{"compound": "rhombohedral ordered Ge₁.₅Si₁.₅C₄", "space_group": "No. 160", "method": "r²SCAN", "calculated largest energy gap near the Fermi level [eV]": 0.619, "calculated electronic gap between occupied and empty levels [eV]": 0.619}
{"compound": "BeZnTe2", "space_group": "P3m1", "system": "In substituting for Zn, 1 in 9", "method": "HSE", "calculated largest energy gap near the Fermi level [eV]": 1.819, "calculated electronic gap between occupied and empty levels [eV]": 0.000}